Calculations on Al on C's site next to B on C's site in C (Fd-3m) (charge -1, spin 1/2, about C3v symmetry, nucleus: C with 4 C at 1.52 to 1.55 Å, 2.28 Å from the atom with the most spin, mean of 3 alike) with r2SCAN on HSE06 geometries (remark: in a test radical the isotropic part was over 25% off the all-electron value) yield a ¹³C Fermi contact term a of 42.7 MHz and a dipolar part of the ¹³C hyperfine interaction, (A∥ − A_iso)/2 of 4.84 MHz. With r2SCAN on HSE06 geometries, we obtain for Ga on Si's site in 3C-SiC (F-43m) (3C polytype, charge 0, spin 1/2, about C3v symmetry, nucleus: C with 4 Si at 1.89 to 1.90 Å, 2.97 Å from the atom with the most spin, mean of 3 alike) (remark: in a test radical the isotropic part was over 25% off the all-electron value) a ¹³C Fermi contact term a of 9.33 MHz and a dipolar part of the ¹³C hyperfine interaction, (A∥ − A_iso)/2 of 5.38 MHz.